Simulation summary

Task: estimate the r2SCAN result for cubic AuLi₂Ge(110) (space group F4̄3m) (AuLi2Ge-terminated, with AuLi2Ge beneath).
Answer: surface energy 0.8 J/m²

Task: estimate the r2SCAN result for tetragonal Ga₃Co₄Ge(001) (space group P4/mmm) (terminated by a half-occupied layer of Ge, with Co beneath).
Answer: surface energy 1.4 J/m²

Q: What does r²SCAN+rVV10 give for tetragonal SnSr₂BaO(100) (space group P4/mmm) (terminated by a half-occupied layer of BaSrO, with SrSn beneath)?
A: The surface energy is 0.8 J/m².

Q: What does r2SCAN give for tetragonal Cr₂La₃N₆(001) (space group I4/mmm) (N-terminated, with La beneath)?
A: The surface energy is 0.8 J/m².

Task: estimate the r2SCAN result for monoclinic Ta₁₂O₂₉(001) (space group C2/m) (terminated by 2 O, with O, 2 O and 3 Ta beneath).
Answer: surface energy 0.7 J/m²

Q: What does r2SCAN give for tetragonal Co₄Y₃B₄N₃(001) (space group I4/mmm) (N-terminated, with Y beneath)?
A: The surface energy is 1.2 J/m².

Task: estimate the r2SCAN result for tetragonal ordered MgSe₀.₂S₀.₈(110) (space group I4/mmm) (Mg₅SeS₄-terminated, with Mg₅SeS₄ beneath).
Answer: surface energy 0.5 J/m²

Q: What does r2SCAN give for the (001) surface of MgSe2 (space group Pnnm) (ending in half a plane of MgSe2 over MgSe2)?
A: The surface energy is 0.5 J/m².